Within DFT (r2SCAN), trigonal LaScZn2Ga2 (space group P-3m1) is found to have a formation energy of -0.6 eV per atom. Within r²SCAN+rVV10, TiSnSe4 (space group P2/m) is found to have a formation energy of -0.8 eV per atom. Within DFT (r2SCAN), rhombohedral barium zirconium borate (BaZr(BO3)2) (space group R-3c) is found to have a formation energy of -3.2 eV per atom. Within r²SCAN+rVV10, monoclinic LiNpICl4 (space group C2/m) is found to have a formation energy of -1.9 eV per atom.